Computed values

We ran PBEsol on ordered Mg0.5Zn1.5YSi2 [Fmmm] and found that its formation energy per atom is -0.39 eV/atom.
When IrCuAl2 [Cmme] is calculated with PET-MAD-S 1.6 (machine-learned potential), the formation energy per atom is -0.71 eV/atom.
We ran PBEsol on Ag2TiF6 (silver hexafluorotitanate) [P-31m] and found that its formation energy per atom is -2.31 eV/atom.
We ran LDA on La2CuAl [Pmm2] (remark: doubtful: it includes the strain energy of another functional's geometry) and found that its formation energy per atom is -0.20 eV/atom.
When ordered Cd0.2Zn0.8S0.6Se0.4 [R3m] is calculated with PBEsol, the formation energy per atom is -0.70 eV/atom.
We ran r²SCAN on NbCd3 [Pm-3m] and found that its formation energy per atom is 0.12 eV/atom.
When ordered LiIn0.5Al0.5Te2 [I-4] is calculated with HSE06, the formation energy per atom is -0.82 eV/atom.
When ordered Rb0.5K0.5ZnP [P-3m1] is calculated with PET-OMAD-S (machine-learned potential), the formation energy per atom is -0.43 eV/atom.
When LiAgZnSiSe4 [I-4] is calculated with LDA, the formation energy per atom is -0.54 eV/atom.
We ran HSE06 on Al6P2AsSb3 [P3m1] (remark: doubtful: it includes the strain energy of another functional's geometry) and found that its formation energy per atom is -0.42 eV/atom.
We ran PBEsol on MgPb4Se5 [Immm] and found that its formation energy per atom is -0.65 eV/atom.
When Ca2Cu3Si [R-3m] is calculated with HSE06, the formation energy per atom is -0.17 eV/atom.
When CaAuAgSiGe [C2221] is calculated with r²SCAN, the formation energy per atom is -0.41 eV/atom.
We ran PBEsol on HfVAl2 [P4/mmm] and found that its formation energy per atom is -0.23 eV/atom.
When Hf5Ni3 [P4/mmm] is calculated with r²SCAN, the formation energy per atom is -0.31 eV/atom.
When TiVCN [P4mm] is calculated with HSE06, the formation energy per atom is -1.11 eV/atom.